Computed values

Ta3Fe5 (space group R32); MACE-MPA-0 (machine-learned potential); shear modulus (Hill average) 73.61 GPa; Young's modulus (Hill average) 194.5 GPa; elastic constant C11 272.8 GPa; elastic constant C12 124.9 GPa; elastic constant C13 138.6 GPa; elastic constant C33 282.2 GPa
hcp Ru (space group P63/mmc); MACE-MPA-0 (machine-learned potential); shear modulus (Hill average) 215.4 GPa; Young's modulus (Hill average) 537.5 GPa; energy relative to the fcc structure -116.2 meV/atom; Poisson's ratio (Hill average) 0.248; longitudinal speed of sound in a polycrystal 7.285 km/s; transverse speed of sound in a polycrystal 4.218 km/s [measured: shear modulus = 172 GPa, Young's modulus = 430 GPa, Poisson's ratio = 0.25 (hcp), longitudinal speed of sound = 6530 m/s (hcp, 293 K), transverse speed of sound = 3740 m/s (hcp)]
Cs2CeCl6 (space group P-3m1); SG4; shear modulus (Hill average) 4.70 GPa; Young's modulus (Hill average) 12.08 GPa; elastic constant C11 20.08 GPa; elastic constant C12 6.68 GPa; elastic constant C13 4.59 GPa
TaNb2Mo3 (space group I4/mmm), I4/mmm order with 67% unlike pairs; PET-OMat-S (machine-learned potential); shear modulus (Hill average) 56.52 GPa; Young's modulus (Hill average) 155.9 GPa; highest zone-centre vibration of the computed cell 244.5 cm⁻¹; energy relative to the P4/mmm order 0.927 meV/atom; Poisson's ratio (Hill average) 0.379; longitudinal speed of sound in a polycrystal 5.207 km/s
Mg3CrO6 (space group R3), on the lattice of Mg3MoO6; r²SCAN; shear modulus (Hill average) 39.58 GPa; Young's modulus (Hill average) 101.2 GPa; elastic constant C11 190.9 GPa; elastic constant C12 60.04 GPa; elastic constant C13 11.02 GPa
WRu4Ag3 (space group I4/mmm); PET-OMat-S (machine-learned potential); shear modulus (Hill average) 79.28 GPa; Young's modulus (Hill average) 208.4 GPa; elastic constant C11 285.5 GPa; elastic constant C12 154.6 GPa; elastic constant C13 143.1 GPa; elastic constant C33 240.2 GPa
CaPtP6 (space group C2/m); PBEsol; shear modulus (Hill average) 27.54 GPa; Young's modulus (Hill average) 69.75 GPa; Poisson's ratio (Hill average) 0.266; longitudinal speed of sound in a polycrystal 4.416 km/s; transverse speed of sound in a polycrystal 2.492 km/s; elastic Debye temperature 305.5 K
Cs2NaGaBr6 (space group Fm-3m); BEEF-vdW; shear modulus (Hill average) 9.31 GPa; Young's modulus (Hill average) 23.29 GPa; elastic constant C11 27.76 GPa; elastic constant C12 9.46 GPa; elastic constant C44 9.42 GPa